{"compound": "reaction (CH3)2NNH2* → N(CH3)2* + NH2* on Ru(0001) precovered with 3.1 Me-amd per nm²", "system": "1.59 nm² cell, Me-amd: N,N'-dimethylacetamidinate", "method": "rev-vdW-DF2", "remark": "this method missed its lab check on clean surfaces' barriers; the barrier may be too high, as the path starts above the reactants' lowest state; the clean surface's cell may differ in width", "transition-state destabilisation relative to the clean surface, both energies referenced to the gas (positive = less stable) [eV]": 2.12}
{"compound": "reaction IrCl3* + B* → IrCl2* + BCl* on Ir(111) precovered with 21.3 B per nm²", "system": "slab cell with a surface area of 1.03 nm²", "method": "RPBE//rev-vdW-DF2", "remark": "the saddle has no imaginary mode on a rigid slab; the surface itself rearranges; the layer rearranges into a higher form than its reference, and a lower one may exist; the search may have missed a lower arrangement of the layer; the barrier may be too low, as DFT didn't follow the whole path; the clean surface's value is doubtful; the top lies below the separated reactants or products", "transition-state destabilisation relative to the clean surface, both energies referenced to the gas (positive = less stable) [eV]": -1.39}
{"compound": "reaction Rh(C2H4)2(Cp)* → Rh(C2H4)2* + (Cp)* on Rh(111) precovered with 7.6 CO per nm²", "system": "slab cell with a surface area of 1.57 nm²", "method": "RPBE//rev-vdW-DF2", "remark": "the clean surface's value is doubtful; DFT didn't follow the whole path", "transition-state destabilisation relative to the clean surface, both energies referenced to the gas (positive = less stable) [eV]": 0.26}